Calculated properties

## amorphous Ga2O3, Ga atom (with a share of the trapped electrons; neighbours O at 1.89, 1.90 and 1.90 Å; nearest metal Ga at 2.45 Å; 1.54 Å from the defect) at an O vacancy holding one H (charge -1; as H on metal; the missing O was bonded to 3 Ga; nearest metals Ga at 1.5 Å, Ga at 1.7 Å, Ga at 2.0 Å, Ga at 3.1 Å and Ga at 3.3 Å)
HSE06 on r2SCAN geometries results
remark: such values missed their lab check; a learned potential made the glass; metals trap two of the electrons
nuclear quadrupole coupling constant C_Q of ⁷¹Ga: -25.7 MHz
quadrupole asymmetry parameter η: 0.34

## amorphous oxide of Ga and Zn in the atomic ratio 5:1, Ga atom (bonded to 4 O; 3.32 Å from the defect) at interstitial H (charge +1; as a hydroxyl; nearest metals Ga at 2.3 Å, Ga at 2.3 Å, Ga at 2.5 Å, Ga at 3.3 Å and Ga at 3.3 Å)
r2SCAN results
remark: such values missed their lab check; a learned potential made the glass
nuclear quadrupole coupling constant C_Q of ⁷¹Ga: 37.0 MHz
quadrupole asymmetry parameter η: 0.25

## amorphous In-Ga-Zn oxide (In:Ga:Zn = 2:3:1), Ga atom (bonded to 4 O at 1.80 to 1.90 Å), defect-free, quenched sample 5
r2SCAN results
remark: such values missed their lab check; a learned potential made the glass
nuclear quadrupole coupling constant C_Q of ⁷¹Ga: -15.2 MHz
quadrupole asymmetry parameter η: 0.24

## amorphous oxide of Ga and Zn in the atomic ratio 2:1, Ga atom (bonded to 4 O at 1.82 to 1.90 Å), defect-free quenched configuration #8
HSE06 on r2SCAN geometries results
remark: such values missed their lab check; a learned potential made the glass
nuclear quadrupole coupling constant C_Q of ⁷¹Ga: 15.2 MHz

## amorphous In-Ga oxide (In:Ga = 1:5), Ga atom (bonded to 5 O at 1.90 to 1.98 Å), defect-free, quenched sample 5
HSE06 on r2SCAN geometries results
remark: such values missed their lab check; a learned potential made the glass
nuclear quadrupole coupling constant C_Q of ⁷¹Ga: -12.3 MHz

## amorphous oxide of In and Ga in the atomic ratio 2:1, Ga atom (neighbours O at 1.85, 1.89 and 1.94 Å; H at 1.58 Å; nearest metal In at 3.22 Å; 1.58 Å from the defect) at an O vacancy holding one H (charge +1; as H on metal; the missing O was bonded to 1 In and 2 Ga; nearest metals Ga at 1.9 Å, Ga at 2.5 Å, In at 2.6 Å, In at 2.9 Å and Ga at 3.6 Å)
HSE06 on r2SCAN geometries results
remark: such values missed their lab check; a learned potential made the glass
nuclear quadrupole coupling constant C_Q of ⁷¹Ga: -25.2 MHz
quadrupole asymmetry parameter η: 0.84

## amorphous oxide of In and Ga in the atomic ratio 1:1, Ga atom (bonded to 4 O; 2.63 Å from the defect) at an O vacancy with one H 3.2 Å away (charge -1; as H on metal; the missing O was bonded to 1 In and 2 Ga; the metals nearest to the vacant site are In at 1.7 Å, Ga at 1.7 Å, Ga at 2.2 Å, Ga at 2.6 Å and Ga at 3.5 Å)
r2SCAN results
remark: such values missed their lab check; a learned potential made the glass; metals trap two of the electrons, and in HSE06 such forms are almost never as stable as charge +1; includes a lasting rearrangement of the glass
nuclear quadrupole coupling constant C_Q of ⁷¹Ga: -15.1 MHz
quadrupole asymmetry parameter η: 0.75

## amorphous oxide of In and Ga in the atomic ratio 1:2, Ga atom (bonded to 4 O; to 5 O without the defect; 2.58 Å from the defect) at an O vacancy (charge +2; the missing O was bonded to 1 In and 2 Ga; nearest metals In at 2.4 Å, Ga at 2.5 Å, Ga at 2.6 Å, Ga at 2.8 Å and Ga at 3.2 Å)
LAK on r2SCAN geometries results
remark: such values missed their lab check; a learned potential made the glass; includes a lasting rearrangement of the glass; the sign means little, as η is near 1
nuclear quadrupole coupling constant C_Q of ⁷¹Ga: -25.0 MHz

## amorphous Ga-Zn oxide (Ga:Zn = 1:1), Ga atom (bonded to 4 O and 1 H; to 4 O without the defect; 1.78 Å from the defect) at an O vacancy holding one H (charge +1; as H on metal; the missing O was bonded to 1 Ga and 2 Zn; nearest metals Zn at 2.0 Å, Ga at 2.1 Å, Zn at 2.3 Å, Ga at 2.9 Å and Ga at 3.2 Å)
r2SCAN results
remark: such values missed their lab check; a learned potential made the glass; the sign means little, as η is near 1
nuclear quadrupole coupling constant C_Q of ⁷¹Ga: 22.4 MHz
quadrupole asymmetry parameter η: 0.93

## amorphous oxide of Ga and Zn in the atomic ratio 1:5, Ga atom (bonded to 4 O and 1 H; to 4 O without the defect; 1.79 Å from the defect) at an O vacancy with one H 2.5 Å away (charge -1; as H on metal; the missing O was bonded to 1 Ga and 3 Zn; the metals nearest to the vacant site are Ga at 1.6 Å, Zn at 1.6 Å, Zn at 1.7 Å, Zn at 2.5 Å and Ga at 3.2 Å)
r2SCAN results
remark: such values missed their lab check; a learned potential made the glass; metals trap two of the electrons, and in HSE06 such forms are almost never as stable as charge +1
nuclear quadrupole coupling constant C_Q of ⁷¹Ga: 21.6 MHz
quadrupole asymmetry parameter η: 0.62

## amorphous oxide with a metal composition of In:Ga:Zn = 2:1:3, Ga atom (bonded to 4 O; 3.75 Å from the defect) at interstitial H (charge -1; as a hydroxyl; nearest metals In at 2.3 Å, In at 2.5 Å, Zn at 2.5 Å, Zn at 2.6 Å and Zn at 2.7 Å)
HSE06 on r2SCAN geometries results
remark: such values missed their lab check; a learned potential made the glass; metals trap two of the electrons, and in HSE06 such forms are almost never as stable as charge +1
nuclear quadrupole coupling constant C_Q of ⁷¹Ga: 13.4 MHz

## amorphous oxide with a metal composition of In:Ga:Zn = 1:3:2, Ga atom (bonded to 4 O; 3.79 Å from the defect) at an O vacancy (charge +2; the missing O was bonded to 2 Ga; nearest metals Ga at 1.6 Å, Ga at 2.7 Å, Zn at 2.8 Å, Ga at 3.1 Å and In at 3.5 Å)
HSE06 on r2SCAN geometries results
remark: such values missed their lab check; a learned potential made the glass; includes a lasting rearrangement of the glass
nuclear quadrupole coupling constant C_Q of ⁷¹Ga: 9.3 MHz

## amorphous oxide with a metal composition of In:Ga:Zn = 3:2:1, Ga atom (bonded to 4 O; 2.65 Å from the defect) at an O vacancy holding one H (charge -1; as H on metal; the missing O was bonded to 1 In, 2 Ga and 1 Zn; nearest metals Ga at 1.8 Å, Ga at 2.2 Å, In at 2.5 Å, Ga at 3.0 Å and Zn at 3.2 Å)
r2SCAN results
remark: such values missed their lab check; a learned potential made the glass; it may ionize in a larger cell; metals trap two of the electrons, and in HSE06 such forms are almost never as stable as charge +1; includes a lasting rearrangement of the glass
nuclear quadrupole coupling constant C_Q of ⁷¹Ga: 8.4 MHz
quadrupole asymmetry parameter η: 0.82

## amorphous oxide with a metal composition of In:Ga:Zn = 1:2:1, Ga atom (bonded to 5 O; to 4 O without the defect; 3.60 Å from the defect) at an O vacancy holding two H (charge 0; as two H on metals; the missing O was bonded to 2 Ga and 1 Zn; nearest metals Ga at 1.7 Å, Zn at 2.6 Å, Ga at 2.6 Å, Ga at 3.1 Å and Ga at 3.1 Å)
HSE06 on r2SCAN geometries results
remark: such values missed their lab check; a learned potential made the glass; includes a lasting rearrangement of the glass; the sign means little, as η is near 1
nuclear quadrupole coupling constant C_Q of ⁷¹Ga: -11.7 MHz

## amorphous In-Ga-Zn oxide (In:Ga:Zn = 1:4:1), Ga atom (bonded to 4 O; 3.38 Å from the defect) at an O vacancy holding one H (charge -1; as H on metal; the missing O was bonded to 3 Ga; nearest metals Ga at 1.6 Å, Ga at 1.7 Å, Ga at 2.1 Å, Ga at 3.4 Å and Ga at 3.5 Å)
LAK on r2SCAN geometries results
remark: such values missed their lab check; a learned potential made the glass; metals trap two of the electrons, and in HSE06 such forms are almost never as stable as charge +1
nuclear quadrupole coupling constant C_Q of ⁷¹Ga: -16.2 MHz

## amorphous In-Ga-Zn oxide (In:Ga:Zn = 4:1:1), Ga atom (bonded to 4 O; 3.20 Å from the defect) at an O vacancy holding one H (charge +1; as H on metal; the missing O was bonded to 2 In, 1 Ga and 1 Zn; nearest metals Ga at 1.6 Å, Zn at 2.1 Å, In at 2.4 Å, In at 2.5 Å and Ga at 3.2 Å)
HSE06 on r2SCAN geometries results
remark: such values missed their lab check; a learned potential made the glass
nuclear quadrupole coupling constant C_Q of ⁷¹Ga: 18.1 MHz

## amorphous Ga-Zn oxide (Ga:Zn = 1:2), Ga atom (with a share of the trapped electrons; neighbours O at 1.88, 2.06, 2.07 and 2.12 Å; nearest metal Zn at 2.47 Å; 1.58 Å from the defect) at an O vacancy (charge 0; the missing O was bonded to 1 Ga and 2 Zn; nearest metals Zn at 1.3 Å, Ga at 1.6 Å, Zn at 2.2 Å, Zn at 3.4 Å and Ga at 3.4 Å)
r2SCAN results
remark: such values missed their lab check; a learned potential made the glass
nuclear quadrupole coupling constant C_Q of ⁷¹Ga: -22.1 MHz
quadrupole asymmetry parameter η: 0.58

## amorphous oxide with a metal composition of In:Ga:Zn = 1:3:6, Ga atom (bonded to 4 O; 2.56 Å from the defect) at interstitial H (charge +1; as a hydroxyl; nearest metals Zn at 2.3 Å, Ga at 2.5 Å, Ga at 2.6 Å, Zn at 2.7 Å and Ga at 3.1 Å)
HSE06 on r2SCAN geometries results
remark: such values missed their lab check; a learned potential made the glass
nuclear quadrupole coupling constant C_Q of ⁷¹Ga: -9.9 MHz

## low-density non-crystalline InGaZnO4 (mass density 5.53 g/cm³), Ga atom (bonded to 4 O; 3.00 Å from the defect) at an O vacancy with one H 2.7 Å away (charge -1; as H on metal; the missing O was bonded to 2 In and 1 Zn; the metals nearest to the vacant site are Zn at 1.7 Å, In at 1.7 Å, In at 2.3 Å, Zn at 3.2 Å and In at 3.3 Å)
r2SCAN results
remark: such values missed their lab check; a learned potential made the glass; metals trap two of the electrons, and in HSE06 such forms are almost never as stable as charge +1
nuclear quadrupole coupling constant C_Q of ⁷¹Ga: 21.1 MHz
quadrupole asymmetry parameter η: 0.52